1. orthorhombic WMo2Si6 (001) in Immm, no. 71, 9.6 Å thick: RPBE WF 4.66 eV
2. tetragonal NaAlGe (100) in P4/nmm, no. 129, 12.4 Å thick: MS2 WF 3.29 eV